Simulation summary

With PW91, we obtain for Lu2ScAlO6 [P4/mmm] a volume of 11.3 Å³/atom.